[r2SCAN] fluorine at the coincidence-lattice interface of molybdenum (110) with the titanium-terminated (111) face of TiN, one solute atom per 0.98 nm², matched at 14:13 surface cells, rotated by 0.8°, TiN strained by 0.2% and -2.7% (remark: not checked against measurements; an idealized interface, with no sites tried inside the TiN): free-surface segregation energy of a substitutional solute in molybdenum, segregated to the Mo fracture surface (negative if bound) = -5.29 eV